compound & space group & case & method & remark & result \\
\hline
FeAu$_7$ & I4/mmm & vanadium replacing iron, 1 in 4 & PBEsol & - & unit-cell parameter a 5.712 angstrom; cell length c 8.149 angstrom; average nearest-neighbor distance at the 12-coordinate dopant site 2.878 angstrom; volume change per atom 0.389 % \\
Si$_2$CGe (11$\bar{2}$0) surface & R3m & 10.1 Å film & optB86b-vdW & doubtful: it includes the strain energy of another functional's geometry & surface energy σ 0.53 J m-2 \\
ordered Mg$_{0.5}$Cd$_{0.5}$O & P$\bar{4}$m2 & - & PBEsol & - & average volume per atom 13.9 Å3/atom \\
BP & - & (110) film, about 10 Å thick, with Sb for the outermost P & PBEsol & - & electron work function 4.05 eV \\